Calculated properties

Task: estimate the r2SCAN+rVV10 with PBEsol's Born charges and ε∞ result for rutile TiO2 with 2 Al for Ti and 1 O vacancy in 16 formula units (lowest arrangement found, (100) film at -2% biaxial strain, space group Cm, the ideal rutile cell's axes, single domain at 0 K and fixed strain) (remark: this method missed its lab check; the rutile cell can't hold a distortion that may lower it; undoped rutile TiO2 comes out much too soft).
Answer: large-signal out-of-plane permittivity over ±1 MV/cm 76.3, field-induced polarization perpendicular to the film at 1 MV/cm, for the stiffer field polarity 6.48 μC cm⁻² and out-of-plane energy storage density at 1 MV/cm (stiffer polarity) 3.14 J/cm³

Q: What does DFT (PBEsol) give for the perovskite phase of PbSnO₃ (fully relaxed, space group R3c, pseudocubic a ≤ b ≤ c, single-domain response at constant strain, 0 K) (remark: not checked against measurements; the cell is polar, so this may be a frozen ferroelectric's response)?
A: The c-axis large-signal dielectric constant κ for a ±1 MV/cm field swing is 52.3, the field-induced polarisation along c at 1 MV/cm, stiffer sense is 4.10 μC cm⁻², the energy-storage density W at E = 1 MV/cm (E ∥ c, stiffer polarity) is 1.99 J/cm³, the induced polarization at 1 MV/cm in the softer direction along the c axis is 4.98 μC cm⁻² and the energy storage density at 1 MV/cm in the softer direction along the c axis is 2.58 J/cm³.